PBEsol predicts that TiNbSi4(010) (Amm2) (t_film = 7.1 Å) has a DOS near E_F (about ±0.2 eV) of 0.475 states/eV per atom.